Compound, System, Functional, Remark, Result
"In-Ga-Zn oxide (amorphous, 3:2:1 metal atomic ratio)", "Ga atom (with a share of the trapped electrons; neighbours O at 1.88, 1.92 and 1.94 Å; nearest metal In at 2.62 Å; 2.08 Å from the defect) at an O vacancy holding one H (charge -1; as H on metal; the missing O was bonded to 2 In, 1 Ga and 1 Zn; nearest metals Ga at 2.1 Å, In at 2.1 Å, Zn at 2.4 Å, In at 2.5 Å and In at 3.6 Å)", r2SCAN ΔSCF, "not checked against measurements; a learned potential made the glass; metals trap two of the electrons, and in HSE06 such forms are almost never as stable as charge +1; includes a lasting rearrangement of the glass; without the cell's charged background, about 0.2 eV higher per unit of positive charge", core-level Ga 2p binding-energy shift (relative to its element's mean in the defect-free film) 0.05 eV
dipolar dissociation (DD) channel e⁻ + RuCl(OH) → Cl⁻ + [Ru(OH)]⁺ + e⁻ (gas phase), -, B2GP-PLYP-D3(BJ)//ωB97X-D3(BJ), not checked against measurements, thermochemical threshold energy at 0 K 8.30 eV